Q: What does PBE give for ErTbTi2Fe22 in Cm?
A: The formation energy is -0.08 eV/atom.